Within ωB97X-D3(BJ), the gas-phase reaction Mo(cyclo[CH2CHCHCHCHCHCH])(CO)2 + SiH(OSiH3)3 → MoH(cyclo[CH2CHCHCHCHCHCH])(Si(OSiH3)3)(CO)2 (second reactant: a molecular model of a hydride; surface modeled: silica) is found to have a Mo Hirshfeld charge (first reactant) of 0.37 e, a d(H–Si) of the reacting bond in the second reactant of 1.47 Å and a Mayer bond index for the H-Si bond that reacts in the second reactant of 0.97.
the addition reaction MoO₂F₂ + BCl₃ → MoO(BCl₂O)ClF₂ in the gas phase was studied in ωB97X-D3(BJ), where its Mo Hirshfeld charge (first reactant) equals 1.10 e, its d(B–Cl) of the reacting bond in the second reactant equals 1.74 Å, its Mayer bond index for the B-Cl bond that reacts in the second reactant equals 1.33 and its Hirshfeld atomic charge q(B) in the second reactant equals 0.16 e.